Simulation summary

crystal  case  method  remark  ¹¹⁵In quadrupole coupling C_Q (eQV_zz/h) [MHz]  ηQ
In-Ga-O in the amorphous phase (In:Ga at. ratio 3:1)  In atom (bonded to 6 O at 2.10 to 2.32 Å), defect-free, melt-quenched sample 8  r2SCAN  such values missed their lab check, which had only other elements; a learned potential made the glass  183  0.63